DFT results

Calculations on Al0.67Sc0.33N (wurtzite), Zn content 8.33% and Ti content 8.33% of cation sites (stress-free, one quasi-random Al24Sc16Ti4Zn4N48 cell, uniform polarization reversal through the layered hexagonal structure) with r2SCAN+rVV10 (remark: this method missed its lab check; real films switch at far lower fields) yield an intrinsic coercive field from the path's steepest slope (forward) of 7.1 MV/cm and an intrinsic coercive field from the path's steepest slope (backward) of 6.2 MV/cm.
Calculations on polar orthorhombic (Pca21) Hf0.5Zr0.5O2 with Ga on 3.12% of the cation sites and P on 3.12% of the cation sites (stress-free, one quasi-random Hf15Zr15GaPO64 cell, uniform polarization reversal through the tetragonal structure) with r2SCAN+rVV10 (remark: this method missed its lab check; the tetragonal structure is distorted; real films switch at far lower fields) yield an intrinsic coercive field from the path's steepest slope (forward) of 25.5 MV/cm and an intrinsic coercive field from the path's steepest slope (backward) of 47.1 MV/cm.
Calculations on GaN (wurtzite), Ca content 25% and Ge content 25% of cation sites (stress-free, one quasi-random Ga24Ca12Ge12N48 cell, uniform polarization reversal through the layered hexagonal structure) with LDA (remark: the same calculation in r2SCAN+rVV10 missed its lab check; real films switch at far lower fields) yield an intrinsic coercive field from the path's steepest slope (forward) of 33.2 MV/cm and an intrinsic coercive field from the path's steepest slope (backward) of 33.5 MV/cm.
Calculations on ZrO2, polar orthorhombic phase (Pca21) ((011) film at 0% biaxial strain, uniform polarization reversal with oxygen crossing the cation planes, through Pbcm) with r2SCAN+rVV10 (remark: this method missed its lab check; real films switch at far lower fields) yield an intrinsic coercive field from the path's steepest slope (forward) of 14.0 MV/cm and an intrinsic coercive field from the path's steepest slope (backward) of 13.9 MV/cm.
Calculations on Hf0.5Zr0.5O2 in the polar orthorhombic Pca2_1 structure with Al replacing 3.12% and Sc replacing 3.12% of the cations, charge-balanced by vacancies on 1.56% of the O sites (stress-free, one quasi-random Hf15Zr15AlScO63 cell, uniform polarization reversal through the tetragonal structure) with PBEsol (remark: the same calculation in r2SCAN+rVV10 missed its lab check; real films switch at far lower fields) yield an intrinsic coercive field from the path's steepest slope (forward) of 10.5 MV/cm and an intrinsic coercive field from the path's steepest slope (backward) of 9.3 MV/cm.
Calculations on AlN (wurtzite), Zn content 8.33% and Ti content 8.33% of cation sites ((0001) film at 0% biaxial strain, one quasi-random Al40Zn4Ti4N48 cell, uniform polarization reversal through the layered hexagonal structure) with r2SCAN+rVV10 (remark: this method missed its lab check; real films switch at far lower fields) yield an intrinsic coercive field from the path's steepest slope (forward) of 31.7 MV/cm and an intrinsic coercive field from the path's steepest slope (backward) of 30.9 MV/cm.
With PBEsol, we obtain for polar orthorhombic (Pca21) Hf0.5Zr0.5O2 with Mg on 6.25% of the cation sites and compensating vacancies on 3.12% of the O sites ((111) film at +2% biaxial strain, one quasi-random Hf15Zr15Mg2O62 cell, uniform polarization reversal with oxygen crossing the cation planes, through Pbcm) (remark: the same calculation in r2SCAN+rVV10 missed its lab check; real films switch at far lower fields) an intrinsic coercive field from the path's steepest slope (forward) of 21.5 MV/cm and an intrinsic coercive field from the path's steepest slope (backward) of 15.8 MV/cm.
Calculations on wurtzite GaN with Mg on 25% of the cation sites and W on 8.33% of the cation sites (stress-free, one quasi-random Ga32Mg12W4N48 cell, uniform polarization reversal through the layered hexagonal structure) with r2SCAN+rVV10 (remark: this method missed its lab check; real films switch at far lower fields) yield an intrinsic coercive field from the path's steepest slope (forward) of 27.8 MV/cm and an intrinsic coercive field from the path's steepest slope (backward) of 25.0 MV/cm.
Calculations on polar orthorhombic (Pca21) ZrO2 with Gd on 12.5% of the cation sites and F on 6.25% of the anion sites (stress-free, one quasi-random Zr28Gd4O60F4 cell, uniform polarization reversal with oxygen crossing the cation planes, through Pbcm) with LDA (remark: the same calculation in r2SCAN+rVV10 missed its lab check; real films switch at far lower fields) yield an intrinsic coercive field from the path's steepest slope (forward) of 15.3 MV/cm and an intrinsic coercive field from the path's steepest slope (backward) of 15.0 MV/cm.
Calculations on Pca2₁ Hf0.25Zr0.75O2 with 3.12% Ba on cation sites, compensated by vacancies on 1.56% of O sites (stress-free, one quasi-random Zr24Hf7BaO63 cell, uniform polarization reversal with oxygen crossing the cation planes, through Pbcm) with r2SCAN+rVV10 (remark: this method missed its lab check; real films switch at far lower fields) yield an intrinsic coercive field from the path's steepest slope (forward) of 14.9 MV/cm and an intrinsic coercive field from the path's steepest slope (backward) of 15.3 MV/cm.
Calculations on Mg/Ta co-substituted Pca2₁ Hf0.5Zr0.5O2 (Mg on 3.12% of cation sites, Ta on 6.25% of cation sites) (stress-free, one quasi-random Zr15Hf14Ta2MgO64 cell, uniform polarization reversal with the polar and spacer layers swapping roles) with r²SCAN (remark: the same calculation in r2SCAN+rVV10 missed its lab check; another path to the same state is lower; real films switch at far lower fields) yield an intrinsic coercive field from the path's steepest slope (forward) of 11.6 MV/cm and an intrinsic coercive field from the path's steepest slope (backward) of 14.3 MV/cm.
With r2SCAN+rVV10, we obtain for polar orthorhombic (Pca21) HfO2 with Al on 6.25% of the cation sites and Nb on 6.25% of the cation sites ((001) film at -2% biaxial strain, one quasi-random Hf28Al2Nb2O64 cell, uniform polarization reversal through the tetragonal structure) (remark: this method missed its lab check; the tetragonal structure is distorted; real films switch at far lower fields) an intrinsic coercive field from the path's steepest slope (forward) of 16.3 MV/cm and an intrinsic coercive field from the path's steepest slope (backward) of 21.2 MV/cm.
Calculations on polar orthorhombic (space group No. 29) HfO2 with Sr on 3.12% of cation sites, compensating V_O on 1.56% and uncompensated V_O on 3.12% of O sites (stress-free, one quasi-random Hf31SrO61 cell, uniform polarization reversal through the tetragonal structure) with r2SCAN+rVV10 (remark: this method missed its lab check; real films switch at far lower fields) yield an intrinsic coercive field from the path's steepest slope (forward) of 14.8 MV/cm and an intrinsic coercive field from the path's steepest slope (backward) of 9.2 MV/cm.
Calculations on wurtzite Al0.67Sc0.33N with Zn on 2.08% of the cation sites and O on 2.08% of the anion sites (stress-free, one quasi-random Al31Sc16ZnN47O cell, uniform polarization reversal through the layered hexagonal structure) with r²SCAN (remark: the same calculation in r2SCAN+rVV10 missed its lab check; real films switch at far lower fields) yield an intrinsic coercive field from the path's steepest slope (forward) of 12.7 MV/cm and an intrinsic coercive field from the path's steepest slope (backward) of 12.3 MV/cm.
Calculations on polar orthorhombic (Pca21) HfO2 with N on 1.56% of the anion sites and H on 1.56% of the anion sites (stress-free, Hf32O62NH cell, uniform polarization reversal through the tetragonal structure) with r2SCAN+rVV10 (remark: this method missed its lab check; real films switch at far lower fields) yield an intrinsic coercive field from the path's steepest slope (forward) of 18.8 MV/cm and an intrinsic coercive field from the path's steepest slope (backward) of 18.1 MV/cm.
Calculations on Pca2₁ HfO2 with 12.5% Cr on cation sites, compensated by vacancies on 3.12% of O sites (stress-free, one quasi-random Hf28Cr4O62 cell, uniform polarization reversal with the polar and spacer layers swapping roles) with PBEsol (remark: the same calculation in r2SCAN+rVV10 missed its lab check; another path to the same state is lower; real films switch at far lower fields) yield an intrinsic coercive field from the path's steepest slope (forward) of 16.4 MV/cm and an intrinsic coercive field from the path's steepest slope (backward) of 15.1 MV/cm.
Calculations on polar orthorhombic (Pca21) Hf0.5Zr0.5O2 with uncompensated vacancies on 1.56% of the O sites ((001) film at 0% biaxial strain, one quasi-random Hf16Zr16O63 cell, uniform polarization reversal through the tetragonal structure) with LDA (remark: the same calculation in r2SCAN+rVV10 missed its lab check; real films switch at far lower fields) yield an intrinsic coercive field from the path's steepest slope (forward) of 14.5 MV/cm and an intrinsic coercive field from the path's steepest slope (backward) of 14.2 MV/cm.
Calculations on Sr/Ta co-substituted Pca2₁ HfO2 (Sr on 6.25% of cation sites, Ta on 12.5% of cation sites) (stress-free, one quasi-random Hf26Ta4Sr2O64 cell, uniform polarization reversal through the tetragonal structure) with r²SCAN (remark: the same calculation in r2SCAN+rVV10 missed its lab check; real films switch at far lower fields) yield an intrinsic coercive field from the path's steepest slope (forward) of 11.4 MV/cm and an intrinsic coercive field from the path's steepest slope (backward) of 14.6 MV/cm.
Calculations on polar orthorhombic (Pca21) Hf0.5Zr0.5O2 with Lu on 6.25% of the cation sites and compensating vacancies on 1.56% of the O sites ((111) film at 0% biaxial strain, one quasi-random Hf15Zr15Lu2O63 cell, uniform polarization reversal with the polar and spacer layers swapping roles) with r2SCAN+rVV10 (remark: this method missed its lab check; real films switch at far lower fields) yield an intrinsic coercive field from the path's steepest slope (forward) of 11.0 MV/cm and an intrinsic coercive field from the path's steepest slope (backward) of 10.1 MV/cm.
Calculations on Pca2₁ HfO2 with 6.25% Ti on the cation sites ((001) film at +2% biaxial strain, one quasi-random Hf30Ti2O64 cell, uniform polarization reversal with the polar and spacer layers swapping roles) with r2SCAN+rVV10 (remark: this method missed its lab check; the path passes a structure below both polar states; probably an upper bound; real films switch at far lower fields) yield an intrinsic coercive field from the path's steepest slope (forward) of 32.0 MV/cm and an intrinsic coercive field from the path's steepest slope (backward) of 25.8 MV/cm.
Calculations on Pca2₁ Hf0.5Zr0.5O2 with 3.12% Sr on cation sites, compensated by vacancies on 1.56% of O sites ((001) film at +1% biaxial strain, one quasi-random Zr16Hf15SrO63 cell, uniform polarization reversal through the tetragonal structure) with r²SCAN (remark: the same calculation in r2SCAN+rVV10 missed its lab check; real films switch at far lower fields) yield an intrinsic coercive field from the path's steepest slope (forward) of 11.0 MV/cm and an intrinsic coercive field from the path's steepest slope (backward) of 7.4 MV/cm.
With PBEsol, we obtain for polar orthorhombic (Pca21) Hf0.75Zr0.25O2 with La on 6.25% of the cation sites and compensating vacancies on 1.56% of the O sites (stress-free, one quasi-random Hf23Zr7La2O63 cell, uniform polarization reversal through the tetragonal structure) (remark: the same calculation in r2SCAN+rVV10 missed its lab check; the tetragonal structure is distorted; real films switch at far lower fields) an intrinsic coercive field from the path's steepest slope (forward) of 17.5 MV/cm and an intrinsic coercive field from the path's steepest slope (backward) of 9.5 MV/cm.
Calculations on Hf0.5Zr0.5O2:(Al,H) in the polar Pca2₁ phase, 6.25% cation-site Al and 3.12% anion-site H (stress-free, one quasi-random Hf15Zr15Al2O62H2 cell, uniform polarization reversal through the tetragonal structure) with r2SCAN+rVV10 (remark: this method missed its lab check; real films switch at far lower fields) yield an intrinsic coercive field from the path's steepest slope (forward) of 9.2 MV/cm and an intrinsic coercive field from the path's steepest slope (backward) of 6.8 MV/cm.
With r2SCAN+rVV10, we obtain for HfO2:(Y,H) in the polar Pca2₁ phase, 3.12% cation-site Y and 1.56% anion-site H (stress-free, one quasi-random Hf31YO63H cell, uniform polarization reversal with oxygen crossing the cation planes, through Pbcm) (remark: this method missed its lab check; real films switch at far lower fields) an intrinsic coercive field from the path's steepest slope (forward) of 17.1 MV/cm and an intrinsic coercive field from the path's steepest slope (backward) of 17.1 MV/cm.
Calculations on polar orthorhombic (Pca21) Hf0.5Zr0.5O2 with N on 3.12% of the anion sites and compensating vacancies on 1.56% of the O sites ((111) film at +2% biaxial strain, one quasi-random Hf16Zr16O61N2 cell, uniform polarization reversal through the tetragonal structure) with LDA (remark: the same calculation in r2SCAN+rVV10 missed its lab check; real films switch at far lower fields) yield an intrinsic coercive field from the path's steepest slope (forward) of 10.9 MV/cm and an intrinsic coercive field from the path's steepest slope (backward) of 6.7 MV/cm.
With r2SCAN+rVV10, we obtain for GaN (wurtzite), Ca content 4.17% and Sn content 4.17% of cation sites (stress-free, one quasi-random Ga44Ca2Sn2N48 cell, uniform polarization reversal through the layered hexagonal structure) (remark: this method missed its lab check; real films switch at far lower fields) an intrinsic coercive field from the path's steepest slope (forward) of 38.5 MV/cm and an intrinsic coercive field from the path's steepest slope (backward) of 38.0 MV/cm.
Calculations on polar orthorhombic (Pca21) Hf0.5Zr0.5O2 with Al on 12.5% of the cation sites and Mo on 6.25% of the cation sites (stress-free, one quasi-random Hf13Zr13Al4Mo2O64 cell, uniform polarization reversal with the polar and spacer layers swapping roles) with r²SCAN (remark: the same calculation in r2SCAN+rVV10 missed its lab check; another path to the same state is lower; real films switch at far lower fields) yield an intrinsic coercive field from the path's steepest slope (forward) of 4.9 MV/cm and an intrinsic coercive field from the path's steepest slope (backward) of 8.4 MV/cm.
Calculations on GaN (wurtzite), Mg content 16.7% and Si content 16.7% of cation sites ((0001) film at -2% biaxial strain, one quasi-random Ga32Mg8Si8N48 cell, uniform polarization reversal through the layered hexagonal structure) with LDA (remark: the same calculation in r2SCAN+rVV10 missed its lab check; real films switch at far lower fields) yield an intrinsic coercive field from the path's steepest slope (forward) of 52.7 MV/cm and an intrinsic coercive field from the path's steepest slope (backward) of 52.6 MV/cm.
Calculations on Pca2₁ HfO2 with 6.25% Nd on cation sites, compensated by vacancies on 1.56% of O sites ((001) film at -2% biaxial strain, one quasi-random Hf30Nd2O63 cell, uniform polarization reversal with oxygen crossing the cation planes, through Pbcm) with PBEsol (remark: the same calculation in r2SCAN+rVV10 missed its lab check; real films switch at far lower fields) yield an intrinsic coercive field from the path's steepest slope (forward) of 19.1 MV/cm and an intrinsic coercive field from the path's steepest slope (backward) of 18.4 MV/cm.
With PBEsol, we obtain for AlN (wurtzite), Mg content 8.33% and Hf content 8.33% of cation sites ((0001) film at +3% biaxial strain, one quasi-random Al40Mg4Hf4N48 cell, uniform polarization reversal through the layered hexagonal structure) (remark: the same calculation in r2SCAN+rVV10 missed its lab check; real films switch at far lower fields) an intrinsic coercive field from the path's steepest slope (forward) of 13.0 MV/cm and an intrinsic coercive field from the path's steepest slope (backward) of 12.8 MV/cm.
With r²SCAN, we obtain for polar orthorhombic (Pca21) HfO2 with Al on 6.25% of the cation sites and Ta on 6.25% of the cation sites ((001) film at 0% biaxial strain, one quasi-random Hf28Al2Ta2O64 cell, uniform polarization reversal with oxygen crossing the cation planes, through Pbcm) (remark: the same calculation in r2SCAN+rVV10 missed its lab check; real films switch at far lower fields) an intrinsic coercive field from the path's steepest slope (forward) of 17.8 MV/cm and an intrinsic coercive field from the path's steepest slope (backward) of 17.6 MV/cm.
With r²SCAN, we obtain for Pca2₁ HfO2 with 6.25% La on cation sites, compensated by vacancies on 1.56% of O sites ((111) film at 0% biaxial strain, one quasi-random Hf30La2O63 cell, uniform polarization reversal with oxygen crossing the cation planes, through Pbcm) (remark: the same calculation in r2SCAN+rVV10 missed its lab check; real films switch at far lower fields) an intrinsic coercive field from the path's steepest slope (forward) of 18.9 MV/cm and an intrinsic coercive field from the path's steepest slope (backward) of 18.1 MV/cm.